Computed values

| Formula | Symmetry | System | Method | Remark | Result |
|---|---|---|---|---|---|
| ErFe₂Ge₂ (001) | I4/mmm | top layer Er, then Ge | r²SCAN | - | work function 2.59 eV |
| Zn₄OS₃ (110) | P4̄3m | top layer Zn, then 2 S, from the bulk band edges | HSE | - | ionization potential 7.06 eV |
| AuAsO₄ | C2/c | substitutional Cr impurity at the As site | r2SCAN with HSE06 band edges | - | emission width at 300 K (electron capture at charge +1) 0.42 eV |
| ZrO2 | Pca21 | interstitial Ru | HSE | further charges may be stable | transition level above valence band (0/-2) 4.62 eV; transition level below conduction band (0/-2) 0.89 eV |
| Cd₂SnGeP₄ | I4̄ | - | r²SCAN | - | volume 24.0 Å³/atom |
| h-boron nitride | - | substitutional Mg impurity at the B site next to a substitutional Mg impurity at the B site | PBE0 | the host may rearrange around Mg_B–Mg_B(+1); Mg_B–Mg_B can rearrange into a lower defect | binding energy (positive if they attract) (Mg_B(0) + Mg_B(+1) → Mg_B–Mg_B(+1)) 2.93 eV |
| Rb₂Li₁₄Pb₃O₁₄ | Immm | - | r2SCAN with HSE06 band edges | - | n type limit below conduction band 0.42 eV |
| AgGaSiSe4 | I-4 | V on Ga's site, in the growth that favours it most | r2SCAN+rVV10 with HSE06 band edges | - | formation energy with Fermi level in mid gap 0.71 eV |
| Tl₆SCl₄ (001) | P4/mnc | top layer half a layer of Cl, then Tl, from the bulk band edges | r2SCAN+rVV10 | - | ionization potential 5.34 eV |
| Sr₃Ga₄O₉ | P1̄ | H interstitial defect, in the growth that favours it most | r2SCAN with HSE06 band edges | - | formation energy with Fermi level in mid gap 0.29 eV |
| ordered Mg₀.₅Zn₀.₅Se | Pmn2₁ | missing Se atom, site 2a at 0 0.38 0.26 | DD-RSH-CAM | - | transition level above valence band (+2/0) 2.21 eV; transition level below conduction band (+2/0) 1.56 eV; transition level above valence band (0/-1) 3.40 eV; transition level below conduction band (0/-1) 0.38 eV; transition level above valence band (-1/-2) 3.47 eV; transition level below conduction band (-1/-2) 0.31 eV |
| baddeleyite-type hafnium oxide | - | substitutional S impurity at the O site next to a substitutional F impurity at the O site | r²SCAN | F_O–S_O(+7) is lower with its parts further apart; F_O–S_O(+7) may not be converged; a level of F_O–S_O may be missing | metastable transition level above valence band (+7/+6) 0.39 eV |
| 4H-silicon carbide | - | missing C atom next to a substitutional P impurity at the Si site | HSE | - | net spin moment (charge +3) 0 μB; net spin moment (charge +2) 1 μB; net spin moment (charge +1) 0 μB; net spin moment (charge 0) 1 μB; net spin moment (charge -1) 0 μB |
| V₂O₅ (vanadium pentoxide) | Pnma | substitutional F impurity at the O site, site 4c at 0.29 0.25 0.88 | r2SCAN+rVV10 with HSE06 band edges | - | transition level above valence band (+1/0) 2.58 eV; transition level below conduction band (+1/0) 0.98 eV |
| CaP (calcium monophosphide) | P6̄2m | substitutional Ge impurity at the P site, site 4h at 1/3 2/3 0.2 | r2SCAN with HSE06 band edges | - | zero phonon line (hole capture at charge -1) 0.53 eV; relaxation energy (hole capture at charge -1) 0.22 eV; mean phonon energy (hole capture at charge -1) 31 meV; lower bound on the Huang Rhys factor (hole capture at charge -1) 7.1; classical barrier to nonradiative capture (hole capture at charge -1) 0.11 eV; emission peak if radiative (hole capture at charge -1) 0.31 eV |
| Sc₃Ni₄Ge₄ (121) | Immm | top layer Ni, then Ge | r²SCAN | - | work function 4.24 eV |
| Cd4Te3S | Pmn21 | Te vacancy, site 2a at 0 0.16 0.62 | HSE | further charges may be stable | transition level above valence band (+2/0) 1.08 eV; transition level below conduction band (+2/0) 0.56 eV |
| Au₂(SeO₃)₂(SeO₄) | Cmc2₁ | native O interstitial, in equilibrium with the phases into which the crystal would decompose | r2SCAN+rVV10 with HSE06 band edges | - | formation energy with Fermi level in mid gap 1.17 eV |
| Sr3MoO6 | R-3 | (11-20) surface, ending in O (out of SrO2) over 2 Sr, from the bulk band edges | r²SCAN | - | electron affinity 1.50 eV |
| spurrite Ca₅Si₂O₈(CO₃) | - | substitutional Li impurity at the Ca site, site 4e at 0.33 0.01 0.13 | r2SCAN with HSE06 band edges | further charges may be stable | transition level above valence band (0/-1) 1.15 eV; transition level below conduction band (0/-1) 5.25 eV |
| Mn₃Al₅ | I4/mmm | neutral missing Mn atom, site 2a at 0 0 0, Mn-rich | r²SCAN | - | unrelaxed formation energy 1.50 eV; change of net moment 3.4 μB |
| Gd₂BiO₂ (001) | I4/mmm | top layer Bi, then Gd and, on the other side, top layer Gd, then 2 O | r²SCAN | - | mean surface energy 1.28 J/m²; mean tensile surface stress averaged over directions 0.0 N/m |
| Si₂(CN₂)N₂ | Aea2 | Ti interstitial defect, in equilibrium with the phases into which the crystal would decompose | r2SCAN with HSE06 band edges | - | formation energy with Fermi level in mid gap 4.66 eV |
| GeNb₂Te₄ | P2₁/c | missing Nb atom, site 4e at 0.14 0.71 0.75, in the growth that favours it most | r2SCAN+rVV10 with HSE06 band edges | further charges may be stable | formation energy with Fermi level at valence band top (charge 0) 1.16 eV; formation energy with Fermi level at valence band top (charge -1) 1.18 eV; formation energy with Fermi level at valence band top (charge -2) 1.51 eV; formation energy with Fermi level at valence band top (charge -3) 1.91 eV |